DFT results

substitutional Ca on the W site in freestanding 2H-WS2 monolayer was studied in r2SCAN+rVV10 (remark: depends on the cell's size; such values missed their lab check), where its donor level (+1/0) above Ev equals -0.08 eV, its donor level (+1/0) below Ec equals 2.05 eV and its ε(+1/0) vs. vacuum equals -6.03 eV. A vanadium substitutional on zirconium in baddeleyite (ZrO2) (net spin 1 μB at charge 0 and 2 μB at charge -1) was studied in HISS (remark: this method missed its lab check), where its acceptor level (0/-1) above Ev equals 2.63 eV and its acceptor level (0/-1) below Ec equals 3.51 eV. A carbon substitutional on oxygen complexed with copper at an interstitial site (C_O–Cu_i) in α-quartz SiO2 (net spin 1 μB at charge 0 and 0 μB at charge -1, in a metastable form at charge 0) was studied in HISS (remark: this method missed its lab check), where its acceptor level (0/-1) above Ev equals 5.20 eV and its acceptor level (0/-1) below Ec equals 3.77 eV. Within HISS, an oxygen self-interstitial (O_i) in hexagonal La2O3 (P-3m1) (net spin 0 μB at charge 0 and 1 μB at charge -1, in a metastable form at charge 0) (remark: one charge is never the lowest (negative U); this method missed its lab check) is found to have an acceptor level (0/-1) above Ev of 2.64 eV and an acceptor level (0/-1) below Ec of 3.25 eV. Within HSEsol, an indium substitutional on tin complexed with an indium substitutional on tin (InSn–InSn) in rutile SnO2 (P42/mnm) (in its lowest form at each charge) (remark: not checked against measurements) is found to have an acceptor level (0/-1) above Ev of 0.53 eV, a pressure derivative of the (0/-1) level position above the valence-band maximum of -3 meV/GPa and a ∂(E_CBM − ε(0/-1))/∂P of 57 meV/GPa. Within HISS, a calcium substitutional on gallium (CaGa) in β-Ga2O3 (on the Ga site with 6 O neighbours at a mean 2.00 Å, net spin 2 μB at charge +1 and 1 μB at charge 0, in a metastable form at charge 0) (remark: this method missed its lab check) is found to have a donor level (+1/0) above Ev of 1.06 eV and a donor level (+1/0) below Ec of 4.33 eV. Within HSE06, intralayer Cu interstitial in free-standing monolayer 1T-PtSe2 (remark: the same atoms are lower as another defect; a charge is only barely stable; such values missed their lab check) is found to have a donor level (+1/0) above Ev of 0.04 eV, a donor level (+1/0) below Ec of 1.94 eV and an ε(+1/0) vs. vacuum of -6.09 eV. Interstitial Pd in GaAl3P4 (P-43m) (an ordered alloy) was studied in HSE06 (remark: a lower state may be missing; less sure for a partly filled d or f shell; a charge may not be stable; this method missed its lab check), where its donor level (+1/0) above Ev equals 0.05 eV and its donor level (+1/0) below Ec equals 2.26 eV. Within rev-vdW-DF2, Ti_Se in free-standing monolayer InSe (remark: the same atoms are lower as another defect; such values missed their lab check) is found to have a double donor level (+2/+1) above Ev of -0.75 eV, a double donor level (+2/+1) below Ec of 2.22 eV, an ε(+2/+1) vs. vacuum of -6.91 eV, a donor level (+1/0) above Ev of 0.43 eV, a donor level (+1/0) below Ec of 1.04 eV and an ε(+1/0) vs. vacuum of -5.73 eV. Within DD-r2SCAN, a carbon substitutional on oxygen complexed with a tungsten substitutional on hafnium (CO–WHf) in ordered Hf0.5Zr0.5O2 (Pc) (an ordered alloy, in its lowest form at each charge) (remark: its two charges lie on unlike sites or axes; not checked against measurements) is found to have a double acceptor level (-1/-2) above Ev of 5.38 eV, a pressure derivative of the (-1/-2) level position above the valence-band maximum of 22 meV/GPa and a ∂(E_CBM − ε(-1/-2))/∂P of -8 meV/GPa. Within HISS, Al on Zn's site next to a vacancy of In in InGaZnO4 (P2/m) (with its cations ordered, on the In site with 6 O neighbours at a mean 2.19 Å, net spin 1 μB at charge +1 and 2 μB at charge 0, in a metastable form at charge +1) (remark: the same atoms are lower as another defect; may be a broken-symmetry spin state; one charge is never the lowest (negative U); the spin is unsure; this method missed its lab check) is found to have a donor level (+1/0) above Ev of 1.13 eV and a donor level (+1/0) below Ec of 2.91 eV. Li on Ti's site in rhombohedral BaTiO3 (R3m) was studied in DD-RSH-CAM, where its donor level (+1/0) above Ev equals 1.63 eV and its donor level (+1/0) below Ec equals 3.56 eV.